4H-carborundum, missing Si atom, 4H polytype, charge -3, spin 1/2, on the quasi-cubic site of Si, about Cs symmetry, nucleus: C with 3 Si at 1.78 to 1.79 Å, 3.39 Å from the atom with the most spin, mean of 2 alike by HSE06 => smallest-magnitude principal value of the ¹³C hyperfine tensor 6.15 MHz, intermediate-magnitude principal value of the ¹³C hyperfine tensor 6.19 MHz, largest-magnitude principal value of the ¹³C hyperfine tensor 24.4 MHz, core polarisation term of the ¹³C isotropic HFCC -6.65 MHz